Computed values

Within mBJ, SnMgO2 (space group P4mm) is found to have a conduction-band effective mass of 0.57 m_e.
Zn5CdO6 (space group Cm) (+2.4% (100) biaxial strain) was studied in PBE0@PBE, where its computed bandgap energy equals 2.66 eV.